[HSE06] wurtzite aluminum nitride (P63mc, No. 186), Y–H defect pair (Y_{Al}–H_{i}), charge 0, spin 1/2, about Cs symmetry, nucleus: N with 3 Al at 1.87 Å and 1 Y at 2.22 Å, 2.28 Å from the atom with the most spin (remark: this charge is never the stable one): a_iso(¹⁴N) = 5.68 MHz, dipolar hyperfine coupling T of ¹⁴N (A∥ = A_iso + 2T) = 2.40 MHz, C_Q(¹⁴N) = -1.03 MHz, quadrupole asymmetry parameter = 0.00, spin-up minus spin-down electron count in the atom's Voronoi cell = 0.041 electrons, N_s↑ − N_s↓ in the atom's PAW sphere = 0.002 electrons